DFT results

W substituting for Ni at the Σ9 (221)[1-10] symmetric tilt grain boundary in CsCl-type NiAl, most stable site, one solute atom per 0.74 nm² | r2SCAN | shortest W-Ni distance from the solute 2.53 Å | shortest W-Al distance from the solute 2.57 Å | Bader partial charge of the W impurity atom -2.56 e | atomic magnetic moment of the W solute, Hirshfeld partitioning 0.00 μB | W solute Voronoi volume 13.0 Å^3